r²SCAN+rVV10 run on amorphous HfO2 with 6.7 F per nm², reaction Hf* + 4 F* + 3 SiCl4(g) → Hf vacancy + HfFCl3(g) + 3 SiFCl3(g) at a top Hf atom (originally bonded to 5 F and 1 O), 1.19 nm² cell (remark: this method missed its lab check on which materials etch; one patch of a glass that a learned potential made; the surface is metastable, as it has a lower form) finished: overall ΔE per removed atom = 3.25 eV
rev-vdW-DF2//r²SCAN+rVV10 run on solid In2O3 (Ia-3), etch reaction 1/2 In2O3(s) + 3 HCl(g) + THF(g) → InCl3(THF)(g) + 1.5 H2O(g) (remark: only r2SCAN+rVV10 has a lab check's verdict; the last uptake includes an O atom's return to its site) finished: overall ΔE per removed atom = -1.36 eV
r²SCAN+rVV10 run on (010) YF3, reaction Y* + 3 F* + 2 CH4(g) → Y vacancy + YF(CH3)2(g) + 2 HF(g) at a top Y atom (originally bonded to 8 F), cell area 1.66 nm² (remark: this method missed its lab check on which materials etch) finished: overall ΔE per removed atom = 12.06 eV
HSE06-D3(BJ)//r²SCAN+rVV10 run on surface-fluorinated α-Al2O3(0001), 15.3 F nm⁻², reaction Al* + 3 F* + CH3CN(g) → Al vacancy + AlF3(CH3CN)(g) at a top Al atom (originally bonded to 3 O and 3 F), cell area 1.37 nm² (remark: not checked against measurements) finished: overall ΔE per removed atom = 3.17 eV
RPBE//r²SCAN+rVV10 run on (111) CdF2, reaction Cd* + 2 F* + SiCl4(g) → Cd vacancy + CdFCl(g) + SiFCl3(g) at a top Cd atom (originally bonded to 7 F), cell area 1.50 nm² (remark: r2SCAN+rVV10 missed its lab check on which materials etch) finished: overall ΔE per removed atom = 1.18 eV
rev-vdW-DF2//r²SCAN+rVV10 run on SnF4(001), reaction Sn* + 4 F* + 3 Hacac(g) → Sn vacancy + SnF(acac)3(g) + 3 HF(g) at a top Sn atom (originally bonded to 6 F), 1.65 nm² cell (remark: r2SCAN+rVV10 missed its lab check on which materials etch) finished: overall ΔE per removed atom = 3.25 eV
RPBE//r²SCAN+rVV10 run on fluorinated wurtzite ZnO(10-10) with 11.9 F/nm², reaction Zn* + 2 F* + iPrOH(g) → Zn vacancy + ZnF(OiPr)(g) + HF(g) at a top Zn atom (originally bonded to 4 F and 1 O), cell area 1.34 nm² (remark: r2SCAN+rVV10 missed its lab check on which materials etch; the surface is metastable, as it has a lower form) finished: overall ΔE per removed atom = 1.77 eV
rev-vdW-DF2//r²SCAN+rVV10 run on fluorinated rutile SnO2(110) (9.3 F/nm²), reaction Sn* + 4 F* + 4 CH4(g) → Sn vacancy + Sn(CH3)4(g) + 4 HF(g) at a top Sn atom (originally bonded to 5 O and 1 F), cell area 1.29 nm² (remark: r2SCAN+rVV10 missed its lab check on which materials etch; sensitive to the slab's thickness; the last uptake includes an O atom's return to its site) finished: overall ΔE per removed atom = 7.72 eV
r²SCAN+rVV10 run on α-AlF3(11-20), reaction Al* + 3 F* + 3 SiCl4(g) → Al vacancy + AlCl3(g) + 3 SiFCl3(g) at a top Al atom (originally bonded to 5 F), cell area 1.39 nm² (remark: this method missed its lab check on which materials etch) finished: overall ΔE per removed atom = 3.32 eV
rev-vdW-DF2//r²SCAN+rVV10 run on bulk CoCl2 (R-3m), etch reaction CoCl2(s) + NH3(g) → CoCl2(NH3)(g) (remark: only r2SCAN+rVV10 has a lab check's verdict) finished: overall ΔE per removed atom = 0.75 eV
r²SCAN+rVV10 run on surface-fluorinated β-Ga2O3(010), 11.6 F nm⁻², reaction Ga* + 3 F* + 3 CH3OH(g) → Ga vacancy + Ga(OCH3)3(g) + 3 HF(g) at a top Ga atom (originally bonded to 3 F and 2 O), cell area 1.37 nm² (remark: this method missed its lab check on which materials etch; the surface is metastable, as it has a lower form) finished: overall ΔE per removed atom = 5.78 eV
ωB97M-V//r²SCAN+rVV10 run on β-ZrF4(-111) slab, reaction Zr* + 4 F* + H(Me2amd)(g) → Zr vacancy + ZrF3(Me2amd)(g) + HF(g) (Me2amd = N,N'-dimethylacetamidinate) at a top Zr atom (originally bonded to 6 F), cell area 1.80 nm² (remark: r2SCAN+rVV10 missed its lab check on which materials etch) finished: overall ΔE per removed atom = 3.01 eV
HSE06-D3(BJ)//r²SCAN+rVV10 run on fluorinated (-111)-oriented slab of monoclinic ZrO2 with 18.0 × 10¹⁴ fluorine atoms per cm², reaction Zr* + 4 F* + Hacac(g) → Zr vacancy + ZrF3(acac)(g) + HF(g) at a top Zr atom (originally bonded to already come out onto the surface, 6.4 Å from its site, and has 6 F), on a reconstructed surface, cell area 1.33 nm² (remark: r2SCAN+rVV10 missed its lab check on which materials etch; the surface has many rebuilt forms, and lower ones may exist; the surface is metastable, as it has a lower form) finished: overall ΔE per removed atom = 2.23 eV
r²SCAN+rVV10 run on GaF3(01-12) plus one GaF3 unit, reaction Ga* + 3 F* + 3 Hhfac(g) → Ga(hfac)3(g) + 3 HF(g) at the added Ga atom (originally bonded to 6 F), cell area 2.01 nm² (remark: this method missed its lab check on which materials etch) finished: overall ΔE per removed atom = 1.40 eV
r²SCAN+rVV10 run on solid MgCl2 (R-3m), etch reaction MgCl2(s) + pyridine(g) → MgCl2(py)(g) (py = pyridine) finished: overall ΔE per removed atom = 1.18 eV
RPBE//r²SCAN+rVV10 run on solid Y2O3 (Ia-3), etch reaction 1/2 Y2O3(s) + 3 HCl(g) + CO(g) → YCl3(CO)(g) + 1.5 H2O(g) (remark: only r2SCAN+rVV10 has a lab check's verdict) finished: overall ΔE per removed atom = -0.25 eV
rev-vdW-DF2//r²SCAN+rVV10 run on (10-14) NiCl2, reaction Ni* + 2 Cl* + 2 HI(g) → Ni vacancy + NiI2(g) + 2 HCl(g) at a top Ni atom (originally bonded to 5 Cl), cell area 1.44 nm² (remark: r2SCAN+rVV10 missed its lab check on which materials etch) finished: overall ΔE per removed atom = 2.20 eV
r²SCAN+rVV10 run on bulk MgO (Fm-3m), etch reaction MgO(s) + 2 CH3OH(g) → Mg(OCH3)2(g) + H2O(g) finished: overall ΔE per removed atom = 3.28 eV
RPBE//r²SCAN+rVV10 run on bare h-La2O3(0001) slab, reaction La* + 3 Hacac(g) → La vacancy holding 3 H + La(acac)3(g) at a top La atom (originally bonded to 6 O), cell area 1.20 nm² (remark: r2SCAN+rVV10 missed its lab check on which materials etch) finished: overall ΔE per removed atom = -2.04 eV
r²SCAN+rVV10 run on (111) CaF2, reaction Ca* + 2 F* + Sn(acac)2(g) → Ca vacancy + CaF(acac)(g) + SnF(acac)(g) at a top Ca atom (originally bonded to 7 F), cell area 1.52 nm² (remark: this method missed its lab check on which materials etch) finished: overall ΔE per removed atom = 5.72 eV
r²SCAN+rVV10 run on solid ScF3 (Pm-3m), etch reaction ScF3(s) + H(Me2amd)(g) → ScF2(Me2amd)(g) + HF(g) (Me2amd = N,N'-dimethylacetamidinate) finished: overall ΔE per removed atom = 3.66 eV
ωB97M-V//r²SCAN+rVV10 run on β-ZrF4(100), reaction Zr* + 4 F* + 2 HI(g) → Zr vacancy + ZrF2I2(g) + 2 HF(g) at a top Zr atom (originally bonded to 6 F), 1.54 nm² cell (remark: r2SCAN+rVV10 missed its lab check on which materials etch) finished: overall ΔE per removed atom = 4.20 eV
HSE06-D3(BJ)//r²SCAN+rVV10 run on LaF3(0001), reaction La* + 3 F* + HNMe2(g) → La vacancy + LaF2(NMe2)(g) + HF(g) at a top La atom (originally bonded to 9 F), 1.33 nm² cell (remark: r2SCAN+rVV10 missed its lab check on which materials etch) finished: overall ΔE per removed atom = 7.30 eV
rev-vdW-DF2//r²SCAN+rVV10 run on amorphous HfF4, reaction Hf* + 4 F* + 3 HCOOH(g) → Hf vacancy + HfF(HCOO)3(g) + 3 HF(g) at a top Hf atom (originally bonded to 6 F), 1.39 nm² cell (remark: r2SCAN+rVV10 missed its lab check on which materials etch; one site of one small amorphous model) finished: overall ΔE per removed atom = 2.85 eV